First-principles data

When SiH<sub>3</sub> adsorbed on Si(111)-(1×1)-H with monolayer H termination of the top Si atoms (coverage 0.87 per nm², intact) is calculated with r²SCAN+rVV10 (remark: at best metastable, as a reacted form is lower in r2SCAN+rVV10), the shortest nonbonded distance from adsorbate Si to surface H is 2.71 Å and the largest change in Si-H bond length on adsorption is 0.003 Å.